First-principles data

Pd9FeMn2 (P-3m1) | PET-OMat-S (machine-learned potential) | minimum optical phonon frequency ω_min at the Γ point (imaginary modes negative) 73.86 cm-1
CuMgBa (P4/nmm), biaxial ε∥ = -1%, (001) plane | OFR2 | density of electronic states g(E) within roughly 0.2 eV on either side of the Fermi level 0.763 states/eV per atom